compound  case  functional  remark  E_seg at the most stable segregation site, relative to a substitutional site in bulk NiSi2 (negative if bound) [eV]
C1 (CaF2-type) NiSi2 with Ni substituted on Si sites at the Σ11 (113)[1-10] symmetric tilt grain boundary  one antisite atom per 0.72 nm²  RPBE  not checked against measurements  -0.01